Calculated properties

Compound  Space group  Method  Result
Br$_6$GeLi$_2$Pb  R3  r²SCAN+rVV10  mean Bader charge (Li) 0.91 e; mean Bader charge (Pb) 1.21 e; mean Bader charge (Ge) 1.03 e; mean Bader charge (Br) -0.68 e
ClF$_3$KSb  Pbca  DFT-HSE06  calculated least direct gap 5.86 eV; calculated band gap with spin-orbit coupling 5.73 eV; calculated least direct gap with spin-orbit coupling 5.76 eV
RbTlMnCl4  P21/m  DFT-HSE06  calculated band gap 5.07 eV
BaCa$_2$Ga$_2$  I4/mmm  DFT-r2SCAN  volume 32.7 Å³ per atom